Calculated properties

According to DFT-PBEsol, Co substituting for Ni in Zr2NiGe2 [C2/m] (1 in 6) has a substitution energy of 0.21 eV.

According to DFT-r2SCAN, a neutral F interstitial in Hf2ZrGeO8 [I-42m] (24-atom cell) has a largest shift of a host atom of 0.342 Å.

According to PET-MAD-S 1.6 (machine-learned potential), a neutral mercury antisite on the cadmium site in tetragonal Cd2HgS2Se [#119] (30-atom cell, chemical potentials of the pure elements) has a defect formation energy of 1.11 eV.

At the DFT-PBEsol level, zinc-site gallium in rhombohedral ZnSiO3 [#160] (1 out of 7) (remark: doubtful) shows a calculated widest gap near the Fermi level of 0.916 eV.

At the WC level, niobium-site yttrium in hexagonal NbB2 (12.5% Y doping) shows a density of states within about 0.4 eV of the Fermi level of 0.314 states/eV per atom.

According to WC, a (110)-oriented tetragonal Ru2RhAl3 surface [#123] (4.2 Å thick layer) has a calculated band gap of 0.00 eV.

According to DFT (LDA), a (11-20)-oriented hexagonal V2SiN2S2 surface [#187] (6.0 Å thick layer) has an electron affinity of 5.63 eV.

At the DFT-HSE06 level, a (110)-oriented film of ScHf3Pt2 (ca. 8 Å thick, in the ordered crystal's own setting, outermost Sc sites occupied by Ti) shows a net moment of 0.10 μB/atom.

At the DFT-PBEsol level, a (110)-oriented monoclinic Y3Cu4Zn2 surface [#12] (3.9 Å thick layer) shows a surface energy of 1.46 J/m2.

According to MS-B86bl, a neutral platinum antisite on the palladium site (site 2 of 5) in tetragonal PtPd12Bi3 [#123] (calculated in a cell of 32 atoms) has a density of states within about 0.4 eV of the Fermi level of 0.794 states/eV per atom.

At the HLE17 level, palladium-site platinum in rhombohedral YPdAu4 [#160] (25% Pt doping) shows a density of states within about 0.4 eV of the Fermi level of 0.419 states/eV per atom.

At the DFT-HSE06 level, indium-site cadmium in tetragonal Zr2Pd2Ag2InAl [#115] (1 out of 4) shows a density of states within about 0.4 eV of the Fermi level of 0.369 states/eV per atom.